monoclinic Hf4AsTe5 [C2/m]
functional: r2SCAN+rVV10
EFG tensor eigenvalue Vzz for As: -2.16 ×10²¹ V/m²
As-site field-gradient asymmetry parameter: 0.37
magnitude of e²qQ/h at the As site: 16.2 MHz
max. NQR freq. (As): 8.29 MHz

HfNbAl [Imma]
functional: r²SCAN
EFG tensor eigenvalue Vzz for Hf: -9.39 ×10²¹ V/m²
Hf-site field-gradient asymmetry parameter: 0.23
magnitude of e²qQ/h at the Hf site: 765 MHz
max. NQR freq. (Hf): 163 MHz
EFG tensor eigenvalue Vzz for Nb: 12.3 ×10²¹ V/m²
Nb-site field-gradient asymmetry parameter: 0.09

monoclinic CuTi8N4 [C2/m]
functional: r²SCAN
EFG tensor eigenvalue Vzz for Cu: 0.59 ×10²¹ V/m²
Cu-site field-gradient asymmetry parameter: 0.01
magnitude of e²qQ/h at the Cu site: 3.15 MHz
max. NQR freq. (Cu): 1.57 MHz

cubic Hf6Pd7Ga16 [Fm-3m]
functional: r²SCAN
EFG tensor eigenvalue Vzz for Hf: 8.26 ×10²¹ V/m²
Hf-site field-gradient asymmetry parameter: 0.00
magnitude of e²qQ/h at the Hf site: 673 MHz
max. NQR freq. (Hf): 144 MHz

Rh4CuZn3 [I4/mmm]
functional: r²SCAN
EFG tensor eigenvalue Vzz for Rh: 0.94 ×10²¹ V/m²
Rh-site field-gradient asymmetry parameter: 0.92
EFG tensor eigenvalue Vzz for Cu: -0.09 ×10²¹ V/m²
Cu-site field-gradient asymmetry parameter: 0.00
magnitude of e²qQ/h at the Cu site: 0.492 MHz
max. NQR freq. (Cu): 0.246 MHz

tetragonal SnBi2Te [P4/nmm]
functional: r2SCAN+rVV10
EFG tensor eigenvalue Vzz for Sn: -6.63 ×10²¹ V/m²
Sn-site field-gradient asymmetry parameter: 0.01
EFG tensor eigenvalue Vzz for Te: 2.23 ×10²¹ V/m²
Te-site field-gradient asymmetry parameter: 0.04

NbBr2F2 [Immm]
functional: r2SCAN+rVV10
EFG tensor eigenvalue Vzz for Nb: -14.2 ×10²¹ V/m²
Nb-site field-gradient asymmetry parameter: 0.13
magnitude of e²qQ/h at the Nb site: 110 MHz
max. NQR freq. (Nb): 18.3 MHz
EFG tensor eigenvalue Vzz for F: 0.77 ×10²¹ V/m²
F-site field-gradient asymmetry parameter: 0.05

monoclinic Pd8Zn2Bi [C2/m]
functional: r²SCAN
EFG tensor eigenvalue Vzz for Zn: -1.64 ×10²¹ V/m²
Zn-site field-gradient asymmetry parameter: 0.70
magnitude of e²qQ/h at the Zn site: 4.84 MHz
max. NQR freq. (Zn): 1.35 MHz
EFG tensor eigenvalue Vzz for Bi: -25.6 ×10²¹ V/m²
Bi-site field-gradient asymmetry parameter: 0.15

hexagonal TaNbSe4 [P-6m2]
functional: r2SCAN+rVV10
EFG tensor eigenvalue Vzz for Ta: -18.0 ×10²¹ V/m²
Ta-site field-gradient asymmetry parameter: 0.04
magnitude of e²qQ/h at the Ta site: 1381 MHz
max. NQR freq. (Ta): 296 MHz
EFG tensor eigenvalue Vzz for Nb: -7.84 ×10²¹ V/m²
Nb-site field-gradient asymmetry parameter: 0.05

La2Ga2Ge [C2/m]
functional: r²SCAN
EFG tensor eigenvalue Vzz for Ge: -8.33 ×10²¹ V/m²
Ge-site field-gradient asymmetry parameter: 0.14
magnitude of e²qQ/h at the Ge site: 39.5 MHz
max. NQR freq. (Ge): 6.57 MHz

orthorhombic Cs2RbSnSb2 [Ibam]
functional: r2SCAN+rVV10
EFG tensor eigenvalue Vzz for Cs: 6.78 ×10²¹ V/m²
Cs-site field-gradient asymmetry parameter: 0.99
magnitude of e²qQ/h at the Cs site: 0.562 MHz
max. NQR freq. (Cs): 0.108 MHz
EFG tensor eigenvalue Vzz for Rb: -5.75 ×10²¹ V/m²
Rb-site field-gradient asymmetry parameter: 0.30

tetragonal Ba3SnS5 [I4/mcm]
functional: r2SCAN+rVV10
EFG tensor eigenvalue Vzz for Sn: -3.54 ×10²¹ V/m²
Sn-site field-gradient asymmetry parameter: 0.00

CaYRh6B4 [Pmmm]
functional: r²SCAN
EFG tensor eigenvalue Vzz for Ca: 5.11 ×10²¹ V/m²
Ca-site field-gradient asymmetry parameter: 0.08
magnitude of e²qQ/h at the Ca site: 5.05 MHz
max. NQR freq. (Ca): 1.08 MHz
EFG tensor eigenvalue Vzz for Y: 11.8 ×10²¹ V/m²
Y-site field-gradient asymmetry parameter: 0.08

trigonal TiGeMoO6 [P-31c]
functional: r2SCAN+U
EFG tensor eigenvalue Vzz for Ti: 2.23 ×10²¹ V/m²
Ti-site field-gradient asymmetry parameter: 0.02
magnitude of e²qQ/h at the Ti site: 13.3 MHz
max. NQR freq. (Ti): 2.86 MHz
EFG tensor eigenvalue Vzz for Ge: 0.64 ×10²¹ V/m²
Ge-site field-gradient asymmetry parameter: 0.02

tetragonal CoGa2 [I4/mmm]
functional: r²SCAN
EFG tensor eigenvalue Vzz for Co: -3.03 ×10²¹ V/m²
Co-site field-gradient asymmetry parameter: 0.06
magnitude of e²qQ/h at the Co site: 30.8 MHz
max. NQR freq. (Co): 6.60 MHz

monoclinic GaRhF6 [C2/m]
functional: r2SCAN+rVV10
EFG tensor eigenvalue Vzz for Ga: -3.39 ×10²¹ V/m²
Ga-site field-gradient asymmetry parameter: 0.47
magnitude of e²qQ/h at the Ga site: 14.0 MHz
max. NQR freq. (Ga): 7.26 MHz
EFG tensor eigenvalue Vzz for Rh: 5.02 ×10²¹ V/m²
Rh-site field-gradient asymmetry parameter: 0.38

monoclinic MgZr5In6 [C2/m]
functional: r²SCAN
EFG tensor eigenvalue Vzz for Mg: 1.23 ×10²¹ V/m²
Mg-site field-gradient asymmetry parameter: 0.28
magnitude of e²qQ/h at the Mg site: 5.92 MHz
max. NQR freq. (Mg): 1.75 MHz

rokühnite (FeCl2·2H2O)
functional: r2SCAN+U+rVV10
EFG tensor eigenvalue Vzz for Fe: 15.4 ×10²¹ V/m²
Fe-site field-gradient asymmetry parameter: 0.03
EFG tensor eigenvalue Vzz for O: -15.8 ×10²¹ V/m²
O-site field-gradient asymmetry parameter: 0.58
magnitude of e²qQ/h at the O site: 9.80 MHz
max. NQR freq. (O): 2.78 MHz

CeZnSbN [P4/nmm]
functional: r²SCAN
EFG tensor eigenvalue Vzz for Zn: -0.87 ×10²¹ V/m²
Zn-site field-gradient asymmetry parameter: 0.00
magnitude of e²qQ/h at the Zn site: 2.57 MHz
max. NQR freq. (Zn): 0.772 MHz
EFG tensor eigenvalue Vzz for Sb: 4.02 ×10²¹ V/m²
Sb-site field-gradient asymmetry parameter: 0.00

monoclinic Na2MnNp2S6 [C2/m]
functional: r²SCAN
EFG tensor eigenvalue Vzz for Na: -0.26 ×10²¹ V/m²
Na-site field-gradient asymmetry parameter: 0.29
magnitude of e²qQ/h at the Na site: 0.659 MHz
max. NQR freq. (Na): 0.334 MHz
EFG tensor eigenvalue Vzz for Mn: -3.23 ×10²¹ V/m²
Mn-site field-gradient asymmetry parameter: 0.42

tetragonal CaSnSb2 [I4/mcm]
functional: r2SCAN+rVV10
EFG tensor eigenvalue Vzz for Sb: -33.0 ×10²¹ V/m²
Sb-site field-gradient asymmetry parameter: 0.20
magnitude of e²qQ/h at the Sb site: 434 MHz
max. NQR freq. (Sb): 129 MHz

orthorhombic Ru2GaB [Cmcm]
functional: r²SCAN
EFG tensor eigenvalue Vzz for Ru: -6.95 ×10²¹ V/m²
Ru-site field-gradient asymmetry parameter: 0.18
magnitude of e²qQ/h at the Ru site: 77.3 MHz
max. NQR freq. (Ru): 23.0 MHz
EFG tensor eigenvalue Vzz for Ga: 0.89 ×10²¹ V/m²
Ga-site field-gradient asymmetry parameter: 0.94

tetragonal Ti2NbCu [P4/mmm]
functional: r²SCAN
EFG tensor eigenvalue Vzz for Ti: 2.52 ×10²¹ V/m²
Ti-site field-gradient asymmetry parameter: 0.00
magnitude of e²qQ/h at the Ti site: 15.0 MHz
max. NQR freq. (Ti): 3.22 MHz
EFG tensor eigenvalue Vzz for Nb: 6.04 ×10²¹ V/m²
Nb-site field-gradient asymmetry parameter: 0.00

MoZn3 [Cmmm]
functional: r²SCAN
EFG tensor eigenvalue Vzz for Mo: -3.18 ×10²¹ V/m²
Mo-site field-gradient asymmetry parameter: 0.25
magnitude of e²qQ/h at the Mo site: 1.69 MHz
max. NQR freq. (Mo): 0.501 MHz